{"formula": "*MoO2(CH3)Br + *H → *MoO2Br + *CH4 on Mo(321)", "xc": "r2SCAN+rVV10//rev-vdW-DF2", "remark": "the same calculation in rev-vdW-DF2 missed its lab check; only an estimate, as no saddle converged", "activation energy relative to the separately adsorbed reactants [eV]": 1.41}
{"formula": "Ge(100)(2×1)-Cl, one Cl atop each dimer atom", "case": "etch step H(g) → H (on its neighbour Ge), with the surface's Ge-Ge parted (the first reaction of H• near the Ge-Ge back bond of (*Ge)2(*GeCl)GeCl), A = 1.28 nm² per surface cell", "xc": "r2SCAN+rVV10", "remark": "not checked against measurements", "adsorption energy of the unreacted molecule (negative = exothermic) [eV]": -0.07, "E(product) − E(separated reactants) [eV]": -1.09}
{"formula": "fcc Ir(111) / 4 atomic planes of fcc Al(111) / fcc Ir(111) junction", "case": "listed from the bottom up, strained by up to 2.5%, close-packed rows parallel, the two leads twinned", "xc": "LAK + Landauer transport", "remark": "the same calculation in r2SCAN missed its lab check on sharp joins of pure metals; an idealized interface; a layer is distorted or partly rebuilt", "area-specific resistance [fΩ m²]": 1.84, "⟨R⟩, average electron reflection probability [%]": 76.9, "Landauer conductance per unit area [×10¹⁵ S/m²]": 0.4180}
{"formula": "surface reaction CCN_ads → C2_ads + N_ads on RhAl(110), Al/Rh termination", "xc": "RPBE//rev-vdW-DF2", "remark": "not checked against measurements", "reaction energy for separately adsorbed reactants and products [eV]": 0.43}
{"formula": "gallium antimonide-I", "case": "Ge substituting for Sb, 1E20 defects/cc, defect charge -1, free-carrier scattering off", "xc": "PBEsol (partly with r2SCAN force constants) + T-matrix and Boltzmann transport", "remark": "the same calculation in r2SCAN missed its lab check on dopants that give free carriers; the defect's scattering is probably a little low; the host's gap nearly or wholly closes in this functional", "relative decrease in lattice thermal conductivity κL at 300 K [%]": 14, "additional thermal resistivity at 300 K [m K/kW]": 5.7}
{"formula": "near-interfacial H_i defect in an a-ZrO2/a-Al2O3 stack", "case": "2.8 Å from interface 1 in a-ZrO2, bonded to 1 O for q = +1 and to 2 Zr for q = -1", "xc": "TASK", "remark": "one site in one model; its depth differs with its charge; the same calculation in HSE06 missed its lab check", "Et − Ev (+1/-1), a-ZrO2 [eV]": 3.45}
{"formula": "amorphous Ta2O5 with 4.7 OH per nm²", "case": "reaction OH* + BuSH → SBu* + H2O (BuSH = butanethiol), 1.27 nm² cell", "xc": "r2SCAN+rVV10", "remark": "not checked against measurements; one patch of a glass that a learned potential made; the slab has a lower form", "reaction energy before product desorption, relative to the separated reactants [eV]": -0.83, "overall energy change of reaction from isolated reactants to isolated products [eV]": -0.07, "energy of desorption of the volatile product [eV]": 0.76}
{"formula": "diamond cubic Si", "sg": "Fd-3m", "case": "Mn on Si's site, neutral, 3 unpaired electrons, 1e20 defects/cm³", "xc": "HSE06 (partly with r2SCAN force constants) + T-matrix and Boltzmann transport", "remark": "the same calculation in r2SCAN missed its lab check; leaves out scattering by the defect's spin or reorientation; rough, as its electronic state depends on the k-points", "average phonon-defect relaxation rate 1/τ at 1 THz, mass mismatch only [ns⁻¹]": 0.025, "average phonon-defect relaxation rate 1/τ at 1.5 THz, mass mismatch only [ns⁻¹]": 0.14, "average phonon-defect relaxation rate 1/τ at 2 THz, mass mismatch only [ns⁻¹]": 0.56, "average phonon-defect relaxation rate 1/τ at 3 THz, mass mismatch only [ns⁻¹]": 7.3, "average phonon-defect relaxation rate 1/τ at 4 THz, mass mismatch only [ns⁻¹]": 39, "average phonon-defect relaxation rate 1/τ at 6 THz, mass mismatch only [ns⁻¹]": 23}